[RPBE//r2SCAN+rVV10] amorphous SiO2 with 4.1 OH per nm², reaction O-H* + O-ZrCl3* → (O)2ZrCl2* + HCl (later ligand exchange; following O-H* + ZrCl4 → O-ZrCl3* + HCl; the grafted Zr is bonded to one O and one OH of the surface), 1.45 nm² cell (remark: r2SCAN+rVV10 missed its lab check on barriers; a higher saddle may lie on the way; one patch of a glass that a learned potential made; the saddle may be that of another motion): reaction barrier = 0.32 eV, reverse reaction barrier relative to the adsorbed product state = 0.00 eV, max(E_j − E_i) over all states i and later states j of the reaction path, including the desorbed state = 0.32 eV
[r2SCAN+rVV10] Si(111), with one H on each top Si atom, etch step (*Si)GeH(OH)2 → *SiH + Ge(OH)2(g) (Ge(OH)2 leaving), 1.15 nm² cell (remark: this method missed its lab check on barriers): activation energy E_a = 1.73 eV, activation energy of the reverse reaction, measured from the adsorbed products = 1.16 eV